Computed values

crystal & symmetry & case & theory & remark & substitution energy [eV] \\
\hline
LaPtAs & #194 & Ag at the Pt position (AgPt), 1 in 8 & r²SCAN+D3(BJ) & - & 1.62 \\
TiMo2Al8 & Cm & Mg substituting for Ti, 1 in 5 & TM & doubtful: it includes the strain energy of another functional's geometry & 1.55 \\
Pd2Si & #225 & Al at the Si position (AlSi), 1 in 8 & r2SCAN & - & -0.33 \\
Ti6NO & #148 & C at the O position (CO), 1 in 4 & PBEsol & - & 4.17 \\
Cd4Hg3Te7 & #5 & vanadium at the Cd position (site 3 of 4), 1 in 8 & SevenNet-0 (machine-learned potential) & - & 0.89 \\
HgAsP & #160 & Sb at the P position (SbP), 1 in 16 & PBEsol+D3(BJ) & doubtful: it includes the strain energy of another functional's geometry & -0.98 \\
CrGaF4 & #15 & Zn at the Ga position (ZnGa), 1 in 6 & PBEsol & - & 0.85 \\
V2AlC MAX phase & - & Ta at the vanadium position (Ta_V), 1 in 16 & HSE06 & - & 0.29 \\